First-principles data

W5Te8 (C2/m, no. 12) was studied in DFT-LDA, where its computed E_gap equals 0.00 eV.